Computed values

Compound, Functional, Remark, n(1550 nm)
amorphous GeTeSe (atomic ratio Ge:Te:Se = 47:36:17), r2SCAN with HSE06's shift, a learned potential made the glass, 4.325
Ge0.35Sb0.32Te0.33 glass, r2SCAN with HSE06's shift, a learned potential made the glass, 5.384
amorphous Ge27Te40Se33, r2SCAN with HSE06's shift, a learned potential made the glass, 3.417
amorphous As26Si23Te51, r2SCAN with HSE06's shift, a learned potential made the glass, 3.404
amorphous Ge19Ga11Te58Se12, r2SCAN with HSE06's shift, a learned potential made the glass, 3.995
Ge0.25As0.22Se0.53 glass, r2SCAN with HSE06's shift, a learned potential made the glass, 2.824
Sb0.46Te0.39Se0.15 glass, r2SCAN with HSE06's shift, a learned potential made the glass, 4.848
amorphous As24Se53Te23, r2SCAN with HSE06's shift, a learned potential made the glass, 3.432